DFT results

formula  symmetry  system  theory  remark  ionization energy [eV]
SbBN2  R3m  (11-20) surface, 4.3 Å film  PBEsol  doubtful: the cells may differ in a second way, such as a distortion that only some of them made, so their differences needn't come from the stated change  3.96